Simulation summary

At the harmonic transition-state theory on r²SCAN+rVV10//rev-vdW-DF2 level, NH$_3$* → NH$_2$* + H* on Mo(110) precovered with 12.5 CO/nm² (supercell area of 1.12 nm²) (remark: the same calculation in rev-vdW-DF2 missed its lab check on clean surfaces' barriers) shows a log10 of the forward rate coefficient in s⁻¹ at 200 °C of 2.3, a log10 of the forward rate coefficient in s⁻¹ at 300 °C of 4.1 and a log10 of the forward rate coefficient in s⁻¹ at 400 °C of 5.4. According to harmonic transition-state theory on RPBE//rev-vdW-DF2, the reaction Ru(CH2CHCHCH2)(CO)3* + O* → Ru(CO)3* + CH2CHCHCH2O* on Ru(0001) (remark: the saddle is only one stage's, and another may be higher; a much lower path may exist; DFT didn't follow the whole path) has a lg(k$_f$/s⁻¹) at 200 °C, site-normalised, unit coverages of -13.6, a lg(k$_f$/s⁻¹) at 300 °C, site-normalised, unit coverages of -8.7, a lg(k$_f$/s⁻¹) at 400 °C, site-normalised, unit coverages of -5.3 and a log10 k$_b$ (s⁻¹ per site, unit coverages) at 300 °C of -2.4.